1. Cu₂Al₂STe₃ (C2, monoclinic): hybrid DFT (HSE06) theoretical widest DOS gap near the Fermi level EF 2.058 eV, theoretical gap between the highest occupied and lowest unoccupied levels 2.058 eV
2. AgAl3As2Te2 (P-4m2), S substituting for Te, 1 in 8: hybrid DFT (HSE06) theoretical widest DOS gap near the Fermi level EF 1.473 eV, theoretical gap between the highest occupied and lowest unoccupied levels 1.473 eV
3. H6Cu3NiO6Cl2 (R-3m): r2SCAN50 theoretical widest DOS gap near the Fermi level EF 9.011 eV, theoretical gap between the highest occupied and lowest unoccupied levels 9.011 eV, largest single-site spin moment (m_max) 1.835 μB
4. Cd₅HgS₄Te₂ (P1, triclinic): r2SCAN50 (remark: doubtful) theoretical widest DOS gap near the Fermi level EF 2.959 eV, theoretical gap between the highest occupied and lowest unoccupied levels 2.959 eV
5. Sr4P2ClBr (P2/m), neutral P vacancy (site 1 of 2), 32-atom cell: DD-RSH-CAM theoretical widest DOS gap near the Fermi level EF 1.089 eV, theoretical gap between the highest occupied and lowest unoccupied levels 0.000 eV
6. Tl₂MnSnTe₄ (I-42m, tetragonal), neutral point defect Va_{Sn}, calculated in a cell of 32 atoms: r2SCAN+rVV10 (remark: not the ground state) theoretical widest DOS gap near the Fermi level EF 0.224 eV, theoretical gap between the highest occupied and lowest unoccupied levels 0.000 eV
7. In2GaAl3P6 (Pm): hybrid DFT (HSE06) theoretical widest DOS gap near the Fermi level EF 2.201 eV, theoretical gap between the highest occupied and lowest unoccupied levels 2.201 eV
8. hexagonal perovskite Ba₅Nb₄O₁₅, point defect Zr_{Nb} (3-fold site), 1 of 4 replaced: hybrid DFT (HSE06) theoretical widest DOS gap near the Fermi level EF 3.239 eV, theoretical gap between the highest occupied and lowest unoccupied levels 0.000 eV, total magnetic moment per cell 1 μB, largest single-site spin moment (m_max) 0.320 μB [lab value: undoped Ba5Nb4O15 (P-3m1): band gap = 3.8 eV]
9. Rb₂ZnTe₂ (Ibam, orthorhombic), point defect Se_{Te}, 1 of 12 replaced: HLE16 theoretical widest DOS gap near the Fermi level EF 3.116 eV, theoretical gap between the highest occupied and lowest unoccupied levels 3.116 eV
10. Ag₄CdGe₂S₇ (Cc, monoclinic), point defect Cl_{S} (site 6 of 7), 1 of 14 replaced: DD-r2SCANH theoretical widest DOS gap near the Fermi level EF 1.300 eV, theoretical gap between the highest occupied and lowest unoccupied levels 1.300 eV, total magnetic moment per cell 1 μB, largest single-site spin moment (m_max) 0.258 μB
11. In₆TeS₂Se₃ (P3m1, trigonal): HSE06+D3(BJ) theoretical widest DOS gap near the Fermi level EF 1.088 eV, theoretical gap between the highest occupied and lowest unoccupied levels 1.088 eV
12. Ca₂SnO₄ (Imma, orthorhombic), point defect Bi_{Sn}, 1 of 4 replaced: hybrid DFT (HSE06) (remark: doubtful: a hybrid seldom loses a moment, so this one has probably kept a false state from its start) theoretical widest DOS gap near the Fermi level EF 1.944 eV, theoretical gap between the highest occupied and lowest unoccupied levels 0.000 eV, total magnetic moment per cell 0.000 μB, largest single-site spin moment (m_max) 0.000 μB [lab value: undoped Ca2SnO4 (Pbam): band gap = 5.05 eV]